Calculated properties

Compound; Case; Method; Remark; Result
halite-structure MgO with 1 Ge at Mg sites plus 1 Mg vacancy, 16 formula units per cell; lowest-energy arrangement found, stress-free, space group I4/mmm, pseudocubic axes with a ≤ b ≤ c, single domain at 0 K, clamped strain; r2SCAN+rVV10 with PBEsol's Born charges and ε∞; "not checked against measurements; r2SCAN+rVV10 misses the rise in permittivity seen in real (Be,Mg)O films"; "b-axis relative permittivity between −1 and +1 MV/cm 10.7; ΔP_b from 0 to 1 MV/cm (E ∥ b) 0.86 μC/cm2; ESD at 1 MV/cm along b 0.43 J/cm³"
(K,Nb)-substituted perovskite BaTiO3 with 4 K_Ba and 4 Nb_Ti in a 8-f.u. cell; single special quasirandom structure, zero stress, SG Cc, pseudocubic a ≤ b ≤ c, monodomain, 0 K, clamped; r2SCAN+rVV10 with PBEsol's Born charges and ε∞; "this method missed its lab check; the cell is polar, so this may be a frozen ferroelectric's response"; "ΔD/(ε_0 ΔE) along c between E = ±1 MV/cm 110; induced polarization P_ind at E = 1 MV/cm (along c, stiffer polarity) 9.09 μC/cm2; energy-storage density W at E = 1 MV/cm (E ∥ c, stiffer polarity) 3.80 J/cm³; induced polarization P_ind at E = 1 MV/cm (along c, softer polarity) 10.16 μC/cm2; U_stored (E = 1 MV/cm, E ∥ c, softer polarity) 3.63 J/cm³"
(001)-oriented BaTiO3/CaTiO3 perovskite superlattice; 1 and 1 cation planes in turn, stress-free, space group Pmm2, pseudocubic axes a ≤ b, single domain at 0 K and fixed strain; DFT-PBEsol; "the same calculation in r2SCAN+rVV10 missed its lab check; the cell is polar, so this may be a frozen ferroelectric's response; its symmetry isn't settled"; "dielectric constant perpendicular to the layers from a finite difference between ±1 MV/cm 101; P(1 MV/cm) − P(0) normal to the layers 8.88 μC/cm2; capacitive energy density with an electric field of 1 MV/cm across the layers 4.25 J/cm³"
TiO2 in the rutile structure with W on 1 of the Ti sites and N on 2 of the O sites in 16 formula units; most favourable arrangement found, vanishing stress tensor, Fmm2, reference rutile axes a ≤ b, single domain at 0 K, mechanically clamped; DFT-PBEsol; "the same calculation in r2SCAN+rVV10 missed its lab check; the cell is polar, so this may be a frozen ferroelectric's response; undoped rutile TiO2 comes out much too soft"; "b-axis relative permittivity between −1 and +1 MV/cm 232; ΔP_b from 0 to 1 MV/cm (E ∥ b) 20.48 μC/cm2; ESD at 1 MV/cm along b 8.97 J/cm³"
Ruddlesden-Popper Sr5Ti4O13 supercell (2 f.u.) in which Pb replaces 1 of the Sr atoms; stress-free, space group P1, the ideal Ruddlesden-Popper cell's axes a ≤ b, single domain at 0 K and fixed strain; DFT (LDA); "the same calculation in r2SCAN+rVV10 missed its lab check; the cell is polar, so this may be a frozen ferroelectric's response"; "dielectric constant along a between fields of ±1 MV/cm 160; induced polarization along the a axis at 1 MV/cm for the stiffer field polarity 13.96 μC/cm2; ESD at 1 MV/cm along a (stiffer bias polarity) 5.53 J/cm³; induced dipole moment per unit volume along a at 1 MV/cm (softer bias polarity) 14.28 μC/cm2; energy storage density at 1 MV/cm along the a axis, in the softer sense 5.67 J/cm³"
SrO in the rock-salt structure with Mg occupying 4 of the 16 Sr sites in the cell; single quasirandom supercell, lattice fixed at its zero-stress parameters, P1 symmetry, a ≤ b ≤ c in pseudocubic notation, single-domain state at 0 K; r2SCAN+rVV10 with PBEsol's Born charges and ε∞; not checked against measurements; "dielectric constant along a between fields of ±1 MV/cm 23.9; induced polarization along the a axis at 1 MV/cm for the stiffer field polarity 2.01 μC/cm2; ESD at 1 MV/cm along a (stiffer bias polarity) 1.00 J/cm³; induced dipole moment per unit volume along a at 1 MV/cm (softer bias polarity) 2.04 μC/cm2; energy storage density at 1 MV/cm along the a axis, in the softer sense 1.04 J/cm³"
Ruddlesden-Popper Sr4Hf3O10; (001) film at +2% biaxial strain, space group P21/c, the ideal Ruddlesden-Popper cell's axes a ≤ b, single domain at 0 K and fixed strain; r2SCAN+rVV10 with PBEsol's Born charges and ε∞; "not checked against measurements; the Ruddlesden-Popper cell can't hold tilts that may lower it"; "effective dielectric constant perpendicular to the film plane over a ±1 MV/cm field range 17.9; field-induced polarization perpendicular to the film at 1 MV/cm 1.50 μC/cm2; energy stored per unit volume at a through-thickness field of 1 MV/cm 0.75 J/cm³"
halite-structure MgO with 1 Nb plus 3 Li on the Mg sublattice, 16 formula units per cell; lowest arrangement found, stress-free, space group Fmm2, pseudocubic axes a ≤ b ≤ c, single domain at 0 K and fixed strain; DFT (LDA); "not checked against measurements; r2SCAN+rVV10 misses the rise in permittivity seen in real (Be,Mg)O films"; "ΔD/(ε_0 ΔE) along c between E = ±1 MV/cm 13.2; ΔP_c at 1 MV/cm 1.08 μC/cm2; stored energy density at 1 MV/cm along the c axis 0.54 J/cm³"
halite-structure MgO with 2 Ga plus 2 Li on the Mg sublattice, 16 formula units per cell; lowest-energy arrangement found, stress-free, space group P4/mmm, pseudocubic axes with a ≤ b ≤ c, single domain at 0 K, clamped strain; DFT (LDA); "not checked against measurements; r2SCAN+rVV10 misses the rise in permittivity seen in real (Be,Mg)O films"; "dielectric constant along a between fields of ±1 MV/cm 12.9; ΔP_a at E = 1 MV/cm 1.05 μC/cm2; stored energy density ∫E dP from 0 to 1 MV/cm along a 0.53 J/cm³"
rutile TiO2 with 4 Sb_Ti + 1 V_Ti per 12 f.u.; lowest arrangement found, stress-free, space group Pmm2, the ideal rutile cell's axes a ≤ b, single domain at 0 K and fixed strain; DFT (LDA); "the same calculation in r2SCAN+rVV10 missed its lab check; the rutile cell can't hold a distortion that may lower it; the cell is polar, so this may be a frozen ferroelectric's response; undoped rutile TiO2 comes out much too soft"; "b-axis relative permittivity between −1 and +1 MV/cm 68.1; ΔP_b from 0 to 1 MV/cm (E ∥ b) 5.94 μC/cm2; ESD at 1 MV/cm along b 2.73 J/cm³"
16-formula-unit anatase TiO2 cell containing 1 substitutional Y_Ti and 1 interstitial Li_i; lowest-energy arrangement identified, zero stress, space group P1, ideal anatase setting with a ≤ b, monodomain, clamped (constant-strain) response at 0 K; DFT (LDA); "the same calculation in r2SCAN+rVV10 missed its lab check; seems to include a switch that may be irreversible; the cell is polar, so this may be a frozen ferroelectric's response"; "b-axis relative permittivity between −1 and +1 MV/cm 83.9; induced polarization ΔP_b at 1 MV/cm (E ∥ b, polarity with the weaker response) 5.57 μC/cm2; dielectric energy density at 1 MV/cm applied in the less easily polarised sense of the b axis 2.64 J/cm³; P(1 MV/cm) − P(0) along the softer sense of b 9.11 μC/cm2; energy storage density at 1 MV/cm along b, in the softer direction 2.65 J/cm³"
a (101) superlattice of rutile TiO2 and SnO2; 3 and 1 cation planes in turn, stress-free, space group Pc, the ideal rutile cell's axes, single domain at 0 K and fixed strain; r2SCAN+rVV10 with PBEsol's Born charges and ε∞; "this method missed its lab check; the rutile cell can't hold a distortion that may lower it; functionals disagree on whether it's polar; undoped rutile TiO2 comes out much too soft"; "dielectric constant perpendicular to the layers from a finite difference between ±1 MV/cm 43.5; polarization response to 1 MV/cm along the superlattice normal, in the stiffer sense 3.67 μC/cm2; dielectric energy density at 1 MV/cm normal to the layers, stiffer field direction 1.82 J/cm³; polarization induced by 1 MV/cm normal to the layers, in the softer sense 3.85 μC/cm2; energy density stored by a 1 MV/cm field perpendicular to the layers, in the softer (more polarizable) sense 1.83 J/cm³"